SrPmAl3O7 in Cmm2 by r²SCAN shifted to the HSE06 gap => refractive index in the long-wavelength limit 1.72, optical dielectric constant 2.96, n at 589 nm 1.74, static electronic birefringence 0.032, optical anisotropy Δn (589 nm) 0.034, Abbe value 55
SnGaAu$_{6}$ in R$\bar{3}$, No. 148 by r²SCAN => formation energy from the elements -0.02 eV/atom
Nb$_{2}$ZrBaO$_{8}$ in P$\bar{3}$m1, No. 164 by r²SCAN => formation energy from the elements -3.15 eV/atom
ZnC$_{2}$S$_{2}$O$_{6}$F$_{6}$ (Zn(OTf)2) in R$\bar{3}$, No. 148 by r²SCAN+rVV10 shifted to the HSE06 gap => refractive index at 589 nm (E ⊥ c) 1.56, refractive index n$_{c}$ at 589 nm 1.51
Pt$_{6}$Fe$_{5}$Ge in Immm, No. 71 by r²SCAN => density of states at the Fermi energy including spin-orbit interaction 0.55 per eV per atom
Sr6YGa(BO3)6 in R-3 by r²SCAN => m$_{n}$* parallel to the (001) plane 0.55 m_0, effective electron mass in the c direction 0.56 m_0
MnSiO3 in C2/c by HSE => max. abs. magnetic moment per Mn atom (within atomic spheres) 4.25 Bohr magnetons
Y3Ni13B2 in P6/mmm by r²SCAN => average volume per atom 12.5 Å3/atom
Cu$_{2}$Sr$_{2}$O$_{5}$ in Pbam, No. 55 by HSE06 with spin–orbit coupling => CBM effective mass 0.39 m_0
CoCd$_{3}$Cl$_{8}$ in R$\bar{3}$m, No. 166 by r²SCAN+U+rVV10 => m$_{n}$* parallel to the (001) plane 32 m_0
Sr3LaAg4 in P4/mmm by r²SCAN => formation energy from the elements -0.24 eV/atom
Mn$_{2}$FrP$_{6}$O$_{18}$ in C2/m, No. 12 by r²SCAN+U => net magnetic moment μ 0.00 μB per atom